First-principles data

At the B2GP-PLYP-D3(BJ)//ωB97X-D3(BJ) level, gaseous PBr (name: phosphorus monobromide) (remark: not checked against measurements) shows a VIE of 9.04 eV, an adiabatic ionization energy (AIE) of 8.94 eV, an E(neutral) − E(anion) with both at the neutral equilibrium geometry of 1.05 eV, an AEA of 1.20 eV and a vertical detachment energy of the anion of 1.29 eV.
At the optB88-vdW//rev-vdW-DF2 level, CH2NH(ads) → CH2N(ads) + H(ads) on Al-terminated RuAl(100) (remark: the same calculation in rev-vdW-DF2 missed its lab check) shows an activation barrier relative to the adsorbed reactant of 1.71 eV and a saddle-point energy with respect to the gaseous reactant of -0.10 eV.
At the rev-vdW-DF2//r2SCAN+rVV10 level, the etch step I2(g) → I (on its neighbour I) + I (on the site's own Ge), with the surface's Ge-I parted, which frees I2 (the first reaction of I2 near the Ge-Si back bond of (*Si)GeI3) on Si(111), with one H on each top Si atom (1.15 nm² cell) (remark: not checked against measurements) shows an energy of adsorption before the reaction step (negative if bound) of -0.58 eV and an E(product) − E(separated reactants) of -0.57 eV.
At the transition-state theory on rev-vdW-DF2//r2SCAN+rVV10 level, the reaction Ru(tmm)(CO)3 → C7H5O3Ru* + H* (by C-H scission; Ru(tmm)(CO)3 = tricarbonyl(trimethylenemethane)ruthenium) at a full inhibitor layer of HCOOH (bound by HCOOH → CHO2* + ½ H2; 7.6 per nm²) on clean Ru(0001) (in-plane cell area 1.57 nm², pressure of the gas 10 Pa) (remark: not checked against measurements; a higher saddle may lie on the way; an unconfirmed saddle; the inhibitors move aside, over an unknown barrier; with estimated vibrations) shows a log10 of the rate constant from the adsorbed state in s⁻¹ at 250 °C of -17.0.
According to HSE06 on r2SCAN geometries, an O atom (bonded to 2 Ga and 1 Zn; 3.43 Å from the defect) at an O vacancy (charge +2; the missing O was bonded to 1 Ga and 2 Zn; nearest metals Zn at 1.9 Å, Zn at 2.0 Å, Ga at 2.2 Å, Zn at 3.3 Å and Ga at 3.5 Å) in low-density amorphous InGaZnO4 (5.24 g/cm³) (remark: such values missed their lab check; a learned potential made the glass) has a nuclear quadrupole coupling constant C_Q of ¹⁷O of 4.27 MHz.
At the PBEsol on HSE06 geometries level, C incorporated on the N sublattice neighboring a N-site vacancy (C_N–V_N) in β-Si3N4 (P6_3/m, hexagonal) (charge +1, spin 1/2, on the N site with 3 Si at a mean 1.74 Å and the N site with 3 Si at a mean 1.74 Å, about C1 symmetry, nucleus: Si with 3 N at 1.73 to 1.75 Å and 1 C at 1.85 Å, 1.85 Å from the atom with the most spin) (remark: this charge is never the stable one) shows a spin density integrated over the atom's Voronoi cell of 0.014 electrons.
At the LAK on r2SCAN geometries level, an O atom (neighbours Zn at 1.94 Å (which has 4 O), Zn at 1.99 Å (4 O), Zn at 2.00 Å (4 O), Ga at 2.09 Å (5 O); 2.42 Å from the defect) at interstitial H (charge 0; as H on metal; nearest metals Zn at 1.7 Å, Zn at 1.7 Å, Zn at 2.4 Å, Ga at 3.0 Å and Ga at 3.3 Å) in amorphous Ga-Zn oxide (Ga:Zn = 1:5) (remark: a learned potential made the glass; this form is never the stable one in HSE06) shows an oxygen-17 isotropic hyperfine coupling (HFC) of -28.1 MHz, a principal value of A(¹⁷O) with the smallest magnitude of -8.7 MHz, a principal value of A(¹⁷O) with the second-largest magnitude of -8.9 MHz and a principal ¹⁷O hyperfine coupling constant of largest magnitude of -66.6 MHz.
According to ωB97M-V/SMD//B3LYP-D4 with no outer waters, [Ta(C7H5O2)(OH)4(H2O)] in water (distorted octahedral, singlet, ligand bound by 1 carboxyl O; ligand, in any protonation state: benzoate) has a q_IAO(Ta) of 1.99 e, an intrinsic atomic orbital charge on the benzoate ligand of -0.55 e, an average IAO charge per hydroxide ligand of -0.39 e, an IAO fragment charge of coordinated H2O of 0.10 e and a net atomic charge of the most positive H from IAO population analysis of 0.430 e.
At the r2SCAN + spin-orbit coupling + Boltzmann transport with a constant relaxation time level, Sr3Ir4Sn4 (I-43m) (r2SCAN structure) (remark: the same calculation in r2SCAN missed its lab check on Hall coefficients for a constant mean free path; the mean Hall coefficient's sign depends on the scattering that is assumed) shows a weak-field ordinary Hall coefficient at 295 K of -9.23 ×10⁻¹⁰ m³/C.
At the r2SCAN+rVV10 level, monoclinic (P21/c) ZrO2 with Tm on 12.5% of the cation sites and compensating vacancies on 3.12% of the O sites (stress-free, one quasi-random Zr28Tm4O62 cell) shows a lattice parameter β of the monoclinic cell of 99.1 deg and a V per cation of 35.81 Å3.
At the PBEsol level, migration of the In interstitial in cassiterite (SnO2) (path: the lowest for long-range travel along one line, charge +3) (remark: a rival form or path lies close; not checked against measurements) shows a migration volume (positive if pressure raises the barrier) of 0.2 Å3, a dE_m/dε for in-plane biaxial strain, (001) plane (ε > 0 in tension) of -16 meV/% and a dE_m/dε (uniaxial stress ∥ [100], tensile ε > 0) of -3 meV/%.
According to r2SCAN, a C interstitial defect (C_i) in alpha-Al2O3 (μ_tot(q = +1) = 1 μB, μ_tot(q = 0) = 0 μB, q = +1 in a metastable atomic configuration) (remark: one charge is never the lowest (negative U); this method missed its lab check) has a (1+/0) thermodynamic transition level above the valence band edge of 3.00 eV and a (1+/0) thermodynamic transition level below the conduction band edge of 4.16 eV.
According to BEEF-vdW on rescaled rev-vdW-DF2 geometries, O_Ni in FM Ni(111) (site depth 2.0 Å) (O shifts off the site during geometry optimization) (remark: the same calculation in rev-vdW-DF2 missed its lab check on pure metals; metastable, as the impurity lies over 1 eV lower away from the site) has an energy of substituting oxygen from gaseous H2O less H2 for nickel, with the removed atom going to ferromagnetic solid nickel of 2.91 eV and an energy of the impurity at this site relative to the same kind of site 4.0 Å deep (negative means more stable here) of -0.18 eV.
At the ωB97M-V//ωB97X-D3(BJ) level, the gas-phase dissociation GaCl(NEt2)⁺ → Ga(NEt2)⁺ + Cl (remark: not checked against measurements; the ion is at best metastable) shows a ΔE of dissociation at 0 K of 2.95 eV.
At the r2SCAN+rVV10 level, an unsupported 3-cation-layer ZrO2 (001) slab cleaved from the tetragonal P42/nmc phase (pristine surface, indexed using lattice parameters 3.6, 3.6 and 5.2 Å) (remark: not checked against measurements) shows an effective coordination number in cation layer 1 from the surface, averaged over both faces of 4.5 and an effective coordination number in cation layer 2 from the surface, averaged over both faces of 5.1.
At the r2SCAN+rVV10//rev-vdW-DF2 level, the reaction MoI4* + H* → MoI3* + HI* on Si-terminated Mo5Si3(110) (remark: this method puts whole depositions too far uphill) shows a ΔE_rxn (species adsorbed separately) of -0.42 eV.
According to RPBE//rev-vdW-DF2, an adlayer of tmeda on Si-terminated CoSi2(111) (1.12 nm² cell, tmeda: tetramethylethylenediamine) (remark: not checked against measurements) has an average adsorption energy per adsorbate at a coverage of 0.9 nm⁻² (negative if bound) of 0.05 eV, an average adsorption energy per adsorbate at a coverage of 1.8 nm⁻² (negative if bound) of 0.12 eV and an average adsorption energy per adsorbate at a coverage of 2.7 nm⁻² (negative if bound) of 0.12 eV.
At the scalar-relativistic LDA level, an isolated pair of neutral Be and Re atoms (lowest electronic state found, relative to the separate atoms) (remark: not checked against measurements) shows an interaction energy ΔE_int at 0.15 Å of 8808.2 eV, an interaction energy ΔE_int at 0.2 Å of 4852.0 eV, an interaction energy ΔE_int at 0.25 Å of 2948.7 eV, an interaction energy ΔE_int at 0.3 Å of 1925.3 eV, an interaction energy ΔE_int at 0.35 Å of 1311.3 eV and an interaction energy ΔE_int at 0.4 Å of 915.7 eV.
At the r2SCAN+rVV10 level, HBr-adsorbed Ge(100) (θ = 3.1 HBr/nm², clean starting surface: p(2×2), buckled dimers) (periodic surface cell, 1.28 nm² in area) (remark: from a provisional projection) shows a H-Ge ICOHP (avg.), added H attached to 1 Ge of -6.13 eV and a mean BO(H–Ge) by ICOBI, added H bonded to 1 Ge of 0.93.
According to r2SCAN, an O atom (bonded to 3 In and 1 Ga; 2.81 Å from the defect) at an O vacancy holding one H (charge +1; as H on metal; the missing O was bonded to 1 In and 2 Ga; nearest metals Ga at 1.8 Å, Ga at 2.2 Å, In at 2.3 Å, In at 3.2 Å and Ga at 3.2 Å) in amorphous In-Ga oxide (In:Ga = 3:1) (remark: such values missed their lab check; a learned potential made the glass; the sign means little, as η is near 1) has a nuclear quadrupole coupling constant C_Q of ¹⁷O of 2.30 MHz and a ηQ of 0.91.
According to ωB97X-D3(BJ), the oxo-transfer reaction PtCl2(CO) + N2O → PtOCl2(CO) + N2 in the gas phase has a length of the newly formed Pt–O bond in the first product of 1.81 Å, a Mayer bond index for the Pt-O bond formed in the first product of 1.37 and a first product's Hirshfeld charge on platinum of 0.46 e.
According to RPBE//r2SCAN+rVV10, the removal of one surface atom as ZnF2(g) on initially bare wurtzite ZnO(10-10) after substituting 2 F for each of 6.0 O per nm² (periodic surface cell, 1.34 nm² in area) (remark: not checked against measurements; an upper bound) has a removal energy at the easiest site found, with any ligands taken from the surface of 2.83 eV.
According to r2SCAN on r2SCAN+rVV10 geometries, a C atom (bonded to 3 H and N) of intact adsorbed HNEtMe on bare, unpassivated NiSi(010) (space group No. 62, Pnma setting, b shortest) (adsorbed at an areal density of 0.89/nm²) (remark: the thin slab distorts; the surface is metastable, as it has a lower form) has a ground-state partial charge on C from Bader analysis of 0.23 e, an atoms-in-molecules (AIM) charge on C with the core vacancy present and its charge counted of -0.82 e and an adsorbate's uptake of Bader electrons in response to core ionisation (overstates the charge transfer) of 0.36.
At the PBE0-D3(BJ) level, the gas-phase reaction SbH2(OiPr) → SbH2(OH) + propene (remark: not checked against measurements) shows a molar enthalpy of reaction, Δ_rH_m, at 298 K of 73.2 kJ mol⁻¹ and a reaction entropy at 298 K and 1 bar of 169 J/(mol K).